PtSr3O6 in R-3, no. 148 (600 K) was studied in DFT-r2SCAN, where its lattice thermal conductivity equals 2.6 W/(m K), its isotopically pure lattice thermal conductivity equals 2.6 W/(m K), its lattice thermal conductivity in 100 nm grains equals 1.9 W/(m K), its lattice thermal diffusivity equals 1.1 mm²/s, its isochoric heat capacity equals 2.46 MJ/(m³ K) and its heat capacity weighted anharmonic linewidth percent of frequency equals 4.6.

La2SiO4Te in Pbcm, no. 57 (600 K) was studied in DFT-r2SCAN, where its lattice thermal conductivity equals 1.4 W/(m K), its isotopically pure lattice thermal conductivity equals 1.4 W/(m K), its lattice thermal conductivity in 100 nm grains equals 1.3 W/(m K), its lattice thermal diffusivity equals 0.62 mm²/s, its isochoric heat capacity equals 2.26 MJ/(m³ K) and its heat capacity weighted anharmonic linewidth percent of frequency equals 3.4.